- (111) surface of silicon with one F atop every top-layer Si atom, etch step (*Si)3SiF + HF(g) → (*Si)2SiF2 + *SiH (HF breaking the Si-Si back bond), in-plane supercell area: 1.15 nm2: ωB97M-V//r2SCAN+rVV10 (remark: not checked against measurements) adsorption energy before reaction (negative if bound) -0.13 eV, reaction energy (from the separated reactants to the product) -0.57 eV
- SiO2(101) surface (α-cristobalite) bearing 4.9 OH/nm² as single silanols, reaction O-MoCl4* + NH3 → O-MoCl3(NH2)* + HCl (co-reactant's ligand exchange; following O-H* + MoCl5 → O-MoCl4* + HCl; the grafted Mo is bonded to one O of the surface), 1.63 nm² simulation cell: rev-vdW-DF2//r2SCAN+rVV10 (remark: not checked against measurements) adsorption energy before reaction (negative if bound) -1.38 eV, reaction energy (from the separated reactants to the separated products) 0.38 eV, reaction energy (from the separated reactants to the separated products, at the best site found) 0.07 eV, reaction energy (from the separated reactants to the adsorbed products, before desorption) -0.11 eV, desorption energy of the gaseous product 0.49 eV